Calculated properties

[transition-state theory on r2SCAN+rVV10 (no better than guessing on published processes)] bare TiN(100) surface versus an amorphous SiO2 surface with 4.1 OH per nm², initial uptake of (1-ethyl-1,4-cyclohexadiene)(ethylbenzene)ruthenium after the inhibitor (dimethylamino)trimethylsilane (100 Pa; a layer with a one-molecule gap in each cell wherever it stays), precursor supplied at 10 Pa (remark: this method missed its lab check on sticking probabilities; first steps on ideal surfaces, not a film's selectivity; one patch of a glass that a learned potential made; the limits are for a further step that takes 1 s or no time; the reference surface relaxed to a lower form; the slab has a lower form; this approach missed its lab check on selectivity; uptake on SiO2 is rough; uptake on TiN(100) may be too low): lower bound of log10 of the TiN(100)-to-SiO2 uptake-rate ratio at 150 °C = 2.4, lower bound of log10 of the TiN(100)-to-SiO2 uptake-rate ratio at 250 °C = 2.1, upper bound of the log10 uptake-rate ratio of TiN(100) to SiO2 at 150 °C = 12.4, upper bound of the log10 uptake-rate ratio of TiN(100) to SiO2 at 250 °C = 12.9